Simulation summary

r2SCANh predicts that a Sr atom occupying a Ti lattice site in TiS₂ [I4₁/amd, #141] (substituted fraction x = 1/8) (remark: doubtful) has a cell spin magnetic moment of 0.000 Bohr magnetons.